Computed values

When monoclinic Zr3N4 (C2/m, #12) is calculated with r2SCAN meta-GGA, the computed band-gap energy is 1.17 eV. Experiment gives Zr3N4 (phase not stated) a band gap of 2.2 eV (approximate value).
We ran DD-RSH-CAM with spin-orbit coupling on tetragonal BeZnSi2As4 (P-42c, #112) and found that its computed band-gap energy is 1.18 eV.
When monoclinic ordered MgBe3Te1.5Se2.5 (Pm, #6) is calculated with HSE06 hybrid DFT, the computed band-gap energy is 3.48 eV.
We ran r²SCAN+U on CuMg12Ni4ScO18 (P4/nmm) and found that its computed band-gap energy is 0.68 eV.
We ran r2SCAN meta-GGA on tetragonal Co6Ga2N (I4/mmm, #139) and found that its computed band-gap energy is 0.00 eV.
We ran HSE06 hybrid DFT on orthorhombic ordered Ba0.5Sr0.5ZrO3 (Pmn21, #31) and found that its computed band-gap energy is 5.08 eV.
We ran r²SCANh on BiNi2O6 (P-31m) and found that its computed band-gap energy is 0.00 eV.
We ran r²SCANh on tetragonal Ga32As8P23N (P-42m, #111) and found that its computed band-gap energy is 1.61 eV.